Simulation summary

At the r²SCAN level, 2H delafossite CuGaO$_2$ (+2% biaxial strain in the (0001) plane) shows a calculated energy band gap of 1.21 eV. When unstrained CuGaO2 (phase not stated) is measured, the optical gap is 3.6 eV (direct absorption edge, at F and L points).